Simulation summary

Calculations on CaB$_{2}$O$_{4}$(100) in I$\bar{4}$, tetragonal with r²SCAN (remark: may be polar) yield a surface energy of 3.17 J/m2. In experiments on Zn2P2S6 (C2/m), the density is 3.207 g/cm³ (monoclinic, calculated from X-ray cell). With HSE, we obtain for Zn$_{2}$P$_{2}$S$_{6}$ in C2/m, monoclinic a calculated E$_{g}$ (direct) of 3.66 eV, a ρ of 2.83 g/cc and a decomposition energy ΔE$_{d}$ (compound minus competing phases) of 16 meV per atom. With r²SCAN, we obtain for Au$_{3}$Cu$_{4}$TlO$_{12}$(100) in Im$\bar{3}$, cubic a surface energy of 1.60 J/m2. With r²SCAN, we obtain for IrNi$_{2}$La$_{2}$ in C2/m, monoclinic a V/N of 20.7 Å³ per atom.